Computed values

tetragonal Ti2K12SiS12 [P-421c, tetragonal], gap: HSE06, wavelength: 589, thickness: 500 | r2SCAN with independent particles and HSE06's gap, where absorption reaches 1 per μm | photon energy at α = 1 × 10⁴ cm⁻¹: 3.79 eV
tetragonal PdMoHf4 [P4/mmm, tetragonal] | PBEsol with the coupling to phonons | electronic heat capacity coefficient γel: 33.86 mJ/(mol K²)
rhombohedral FeAgLi2F6 [R3, rhombohedral] | r2SCAN+U | net magnetic moment μ: 0.00 Bohr magnetons per atom
hexagonal Sc6MgS8 [P63mc, hexagonal] | DFT (r2SCAN) | D_calc: 3.21 g/cm^3 | energy relative to competing phases: 25 meV per atom | cohesive energy per atom: 5.41 eV per atom | DOS(EF): 0.28 per eV per atom
hexagonal BiPd2Sb [P-6m2, hexagonal] | DFT (r2SCAN) | ΔHf: -0.19 eV per atom
trigonal MgBa2F6 [P-3m1, trigonal] | r2SCAN, of the electrons alone, at long wavelengths | refractive index: 1.567 | Δn: 0.005
monoclinic ordered ZnGa2.5Al0.5 [Pm, monoclinic] | r2SCAN+rVV10 | net magnetic moment μ: 0.00 Bohr magnetons per atom
rhombohedral Y2SiTe [R-3m, rhombohedral] | r2SCAN+rVV10 | net magnetic moment μ: 0.00 Bohr magnetons per atom
monoclinic InBa3N [C2/m, monoclinic] | DFT (r2SCAN) | current spin polarization (I_maj − I_min)/(I_maj + I_min): 0.0 % | smallest principal plasma frequency: 0.75 eV | ħω_p (largest principal component): 2.07 eV | ρ × λ: 65.6 10⁻¹⁶ Ω m² | product of bulk resistivity and mean free path along the most favourable axis: 33.3 10⁻¹⁶ Ω m² | resistivity times electron mean free path along the axis where the product is largest: 219.0 10⁻¹⁶ Ω m²
orthorhombic Ga2SiO5 [Cmc21, orthorhombic] | DFT (r2SCAN) | D_calc: 3.87 g/cm^3 | energy relative to competing phases: 91 meV per atom | cohesive energy per atom: 5.42 eV per atom
rhombohedral NaSbTe2 [R-3m, rhombohedral] | r2SCAN+rVV10 | atomic volume: 31.0 Å³ per atom
tetragonal In2ThLa5 [P4/mmm, tetragonal] | DFT-PBEsol | ωln: 7.5 meV | intrinsic London penetration depth: 85 nm | ξ0 (clean limit): 18 nm | Fermi-surface variation of the superconducting energy gap Δ: 22 % | λep⟨(ħω)²⟩: 93 meV² | depairing current density Jd of the defect-free crystal: 78 MA/cm²
Hg2AsCl [Pmma] | r2SCAN+D4 | minimum energy spacing between the highest and second-highest valence bands near the band edge: 0.00 eV | lowest hole effective mass in any crystal direction: 0.15 mₑ | largest principal effective mass of holes: 6.00 mₑ | energy separation to the next band at the valence band maximum: 0.19 eV | average effective mass of the heavier carrier: 0.40 mₑ
hexagonal CoTaSi [P-62m, hexagonal] | r2SCAN+rVV10 | net magnetic moment μ: 0.21 Bohr magnetons per atom
orthorhombic Sm3SbO7 [Cmcm, orthorhombic] | DFT (r2SCAN) | atomic volume: 14.0 Å³ per atom
triclinic InHg2Se3I [P1, triclinic] | r2SCAN+rVV10 | largest principal effective mass of holes: 2.65 mₑ | energy separation to the next band at the valence band maximum: 0.08 eV | minimum CB to CB+1 separation ΔE_min around the CBM: 1.05 eV | minimum energy spacing between the highest and second-highest valence bands near the band edge: 0.02 eV | splitting between the spin-up and spin-down conduction band minima: 0.00 eV | energy separation between the VBM and the opposite-spin valence band edge: 0.00 eV
hexagonal Ba4OBr3Cl3 [P63mc, hexagonal] | r2SCAN+rVV10 | D_calc: 4.44 g/cm^3 | energy relative to competing phases: 8 meV per atom | cohesive energy per atom: 4.69 eV per atom
cubic NbK2SbO6 [Fm-3m, cubic] | G0W0 with spin-orbit coupling | calculated energy band gap: 4.48 eV
monoclinic WOSCl [C2, monoclinic] | hybrid DFT (HSE06) | calculated energy band gap: 1.62 eV
KPbF3 [R3c] | G0W0@r2SCAN (with r2SCAN's spin-orbit coupling added) | calculated spin-orbit-corrected G0W0 minimum direct gap: 6.92 eV | calculated offset of the smallest direct gap above the band gap in G0W0 with SOC: 0.24 eV
rhombohedral Ga2Sb2Te5 [R3m, rhombohedral] | r2SCAN+rVV10 | net magnetic moment μ: 0.00 Bohr magnetons per atom
monoclinic Sn3SeS2 [P21/c, monoclinic], gap: HSE06, wavelength: 1550, thickness: 500 | r2SCAN with independent particles and HSE06's gap, at long wavelengths | long-wavelength refractive index (IPA): 3.41 | IPA birefringence Δn(0) in the static limit: 0.129
ScSe [P63/mmc] | DFT (r2SCAN) | calculated energy band gap: 0.00 eV
orthorhombic RhTi2B2 [Cmmm, orthorhombic] | DFT (r2SCAN) | net magnetic moment μ: 0.00 Bohr magnetons per atom